With transition-state theory on r2SCAN+rVV10, we obtain for the reaction O-SbCl2* + Te(SiMe3)2 → O-SbCl(Te(SiMe3))* + SiMe3Cl (ligand swap with a co-reactant; following O-H* + SbCl3 → O-SbCl2* + HCl; the grafted Sb is bonded to one O of the surface) on hydroxylated (101) surface of α-cristobalite SiO2, 4.9 OH nm⁻², all single silanols (slab model with a 1.63 nm² lateral cell) (remark: not checked against measurements) a log10 of the rate constant in s⁻¹ from the adsorbed state at 100 °C of -0.9, a log10 of the rate constant in s⁻¹ from the adsorbed state at 200 °C of 1.8, a log10 of the rate constant in s⁻¹ from the adsorbed state at 300 °C of 3.5 and a log10 of the rate constant in s⁻¹ from the adsorbed state at 400 °C of 4.7.